Crystal & Space group & Case & Theory & Remark & Effective mass of electrons [m₀] \\
\hline
Ba₂PbSn₃O₉ & P4/mmm & uniaxial strain ε = +3% along [100] & r²SCAN & - & 0.23 \\
Al8P3As5 & Amm2 & on the lattice of Ga8P3As5 & LDA & doubtful & 0.33 \\
BiSeS & C2/m & - & optB88-vdW & - & 0.26 \\
ordered Zr₀.₂₅Ti₀.₇₅O₂ & Cm & +3% (010) biaxial strain, out-of-plane dimension fixed & vdW-DF-C09 & - & 0.82 \\